Simulation summary

Within r2SCAN, ZnTe (F-43m) at a substitutional Ga doping level of 2.8×10²⁰ cm⁻³ (Zn-site dopant fraction x = 1.56%) (periodically repeated neutral impurity, at the pure host's r2SCAN+rVV10 lattice constants, SOC not included) (remark: not checked against measurements; its carriers are neither clearly free nor bound) is found to have a theoretical average energy above E_v of the dopant-induced gap band in the majority-spin channel of 1.57 eV, a theoretical lowest energy of the dopant-induced majority-spin band in the gap, referenced to the top of the valence band of 1.32 eV, a theoretical highest energy of the dopant-induced gap band in the majority spin channel with respect to the VBM of 1.63 eV, an electron filling of the in-gap majority-spin dopant band of 97 %, a Ga character of the majority-spin in-gap impurity band of 30 % and a projection of the spin-up (majority) in-gap impurity band onto the atoms adjacent to Ga of 49 %. GaAlAs2 (P-4m2) with C on 12.5% of the Al sites (1.4×10²¹ cm⁻³) (ordered alloy, periodic array of neutral dopants, at the undoped r2SCAN lattice, no spin-orbit coupling) was studied in HSE06 on r2SCAN geometries (remark: not checked against measurements), where its theoretical average energy above E_v of the dopant-induced gap band in the majority-spin channel equals 1.38 eV, its theoretical lowest energy of the dopant-induced majority-spin band in the gap, referenced to the top of the valence band equals 0.82 eV, its theoretical highest energy of the dopant-induced gap band in the majority spin channel with respect to the VBM equals 1.52 eV, its electron filling of the in-gap majority-spin dopant band equals 75 %, its C character of the majority-spin in-gap impurity band equals 21 % and its projection of the spin-up (majority) in-gap impurity band onto the atoms adjacent to C equals 38 %. Within LAK on r2SCAN geometries, cubic ZnS (F-43m) with In at 6.25% of the Zn positions and a dopant density of 1.6 × 10²¹ /cm³ (without spin-orbit coupling, periodic arrangement of neutral dopant atoms, undoped bulk r2SCAN cell dimensions) (remark: not checked against measurements) is found to have a theoretical average energy above E_v of the dopant-induced gap band in the majority-spin channel of 2.68 eV, a theoretical lowest energy of the dopant-induced majority-spin band in the gap, referenced to the top of the valence band of 2.38 eV, a theoretical highest energy of the dopant-induced gap band in the majority spin channel with respect to the VBM of 2.72 eV, an electron filling of the in-gap majority-spin dopant band of 100 %, an In character of the majority-spin in-gap impurity band of 43 % and a projection of the spin-up (majority) in-gap impurity band onto the atoms adjacent to In of 46 %. Within LAK on r2SCAN geometries, cubic SrTiO3 (Pm-3m) with Ce on 6.25% of the Sr sites (1.0×10²¹ cm⁻³) (periodic array of neutral dopants, at the undoped r2SCAN lattice, no spin-orbit coupling) (remark: not checked against measurements; forms that distort the whole host were lower) is found to have a theoretical average energy above E_v of the dopant-induced gap band in the majority-spin channel of 1.81 eV, a theoretical lowest energy of the dopant-induced majority-spin band in the gap, referenced to the top of the valence band of 1.80 eV, a theoretical highest energy of the dopant-induced gap band in the majority spin channel with respect to the VBM of 1.81 eV, an electron filling of the in-gap majority-spin dopant band of 100 %, a Ce character of the majority-spin in-gap impurity band of 96 % and a projection of the spin-up (majority) in-gap impurity band onto the atoms adjacent to Ce of 1 %. Within LAK on r2SCAN+rVV10 geometries, 2H-MoS2 (P63/mmc) with F on 1% of the S sites (3.7×10²⁰ cm⁻³) (bulk layered crystal, periodic array of neutral dopants, at the undoped r2SCAN+rVV10 lattice, site symmetry m, no spin-orbit coupling) (remark: not checked against measurements; another form is close in energy, and other methods may prefer it) is found to have a theoretical average energy above E_v of the dopant-induced gap band in the majority-spin channel of 0.20 eV, a theoretical lowest energy of the dopant-induced majority-spin band in the gap, referenced to the top of the valence band of 0.19 eV, a theoretical highest energy of the dopant-induced gap band in the majority spin channel with respect to the VBM of 0.20 eV, an electron filling of the in-gap majority-spin dopant band of 100 %, a F character of the majority-spin in-gap impurity band of 5 % and a projection of the spin-up (majority) in-gap impurity band onto the atoms adjacent to F of 62 %. rutile GeO2 (P42/mnm) with Ta on 4.17% of the Ge sites (1.5×10²¹ cm⁻³) (periodic array of neutral dopants, at the undoped r2SCAN lattice, no spin-orbit coupling) was studied in HSE06 on r2SCAN geometries (remark: not checked against measurements), where its theoretical average energy above E_v of the dopant-induced gap band in the majority-spin channel equals 3.48 eV, its theoretical lowest energy of the dopant-induced majority-spin band in the gap, referenced to the top of the valence band equals 3.46 eV, its theoretical highest energy of the dopant-induced gap band in the majority spin channel with respect to the VBM equals 3.49 eV, its electron filling of the in-gap majority-spin dopant band equals 100 %, its Ta character of the majority-spin in-gap impurity band equals 76 % and its projection of the spin-up (majority) in-gap impurity band onto the atoms adjacent to Ta equals 4 %.